Calculated properties

r²SCAN+U run on GaMoF6 (R-3), (01-12) surface, ending in F over 2 F finished: local magnetic moment of the topmost Mo atoms = 1.52 Bohr magnetons
r²SCAN run on Mn1 Si2 Ti1 (Pbam), (110) facet, terminated by 2 Si over 2 Ti finished: local magnetic moment of the topmost Mn atoms = 3.14 Bohr magnetons
r²SCAN+rVV10 run on Ce1 Sb2 (Cmce), (111) facet, terminated by Sb over Sb and Sb finished: local magnetic moment of the topmost Ce atoms = 0.99 Bohr magnetons
r²SCAN run on Ni3 Pd7 (C2/m), (11-2) facet, terminated by Ni3 Pd7 over Ni3 Pd7 finished: local magnetic moment of the topmost Pd atoms = 0.28 Bohr magnetons, local magnetic moment of the topmost Ni atoms = 1.23 Bohr magnetons
r²SCAN run on Mn1 Pt7 (Fm-3m), (110) facet, terminated by a half-occupied layer of Pt over MnPt3 finished: local magnetic moment of the topmost Mn atoms = 4.26 Bohr magnetons
r²SCAN run on Bi2 Br1 Eu1 O4 (P4/mmm), (114) facet, terminated by BiO2 over EuBr finished: local magnetic moment of the topmost Eu atoms = 6.00 Bohr magnetons
r²SCAN+rVV10 run on Pu1 Sb1 Te1 (P4/nmm), (100) facet, terminated by Pu1 Sb1 Te1 over Pu1 Sb1 Te1 finished: local magnetic moment of the topmost Pu atoms = 5.06 Bohr magnetons
r²SCAN run on Ba2 F5 (Ibam), (010) facet, terminated by F over Ba finished: local magnetic moment of the topmost F atoms = 0.48 Bohr magnetons
r²SCAN+U run on BaMn3(P2O7)2 (P21/c), (10-1) surface, ending in half a plane of O over Mn, half a plane of O, half a plane of O, P, half a plane of O and O finished: local magnetic moment of the topmost Mn atoms = 3.91 Bohr magnetons
r²SCAN run on NaLa2OsO6 (P21/c), (001) surface, ending in half a plane of La over O finished: local magnetic moment of the topmost Os atoms = 1.31 Bohr magnetons
r²SCAN run on Al4 Co1 Fe3 (P4/mmm), (104) facet, terminated by Al4 Co1 Fe3 over Al4 Co1 Fe3 finished: local magnetic moment of the topmost Fe atoms = 2.62 Bohr magnetons, local magnetic moment of the topmost Co atoms = 1.16 Bohr magnetons
r²SCAN run on B6 Pu1 (Pm-3m), (110) facet, terminated by a half-occupied layer of PuB2 over 2 B finished: local magnetic moment of the topmost Pu atoms = 4.72 Bohr magnetons
r²SCAN run on Ce3Ga (Pm-3m), (100) surface, ending in half a plane of Ce over CeGa finished: local magnetic moment of the topmost Ce atoms = 0.95 Bohr magnetons
r²SCAN run on Cr3 Ga2 V3 (R32), (10-11) facet, terminated by a half-occupied layer of Cr over VCrGa finished: local magnetic moment of the topmost Cr atoms = 3.43 Bohr magnetons, local magnetic moment of the topmost V atoms = 1.81 Bohr magnetons
r²SCAN run on Co1 Sn1 Y1 (Pnma), (101) facet, terminated by YSn over Y, Co and Sn finished: local magnetic moment of the topmost Co atoms = 1.67 Bohr magnetons
r²SCAN run on Co4 Ga1 Mn3 (I4/mmm), (101) facet, terminated by a half-occupied layer of Ga over Co finished: local magnetic moment of the topmost Mn atoms = 3.57 Bohr magnetons